Calculated properties

DFT (r2SCAN) gives TiVNi₂SiGe₃ (C2/m, monoclinic) a mean interatomic distance between silicon and its 12 nearest neighbouring atoms of 2.672 angstrom and a mean interatomic distance between germanium and its 12 nearest neighbouring atoms of 2.672 angstrom.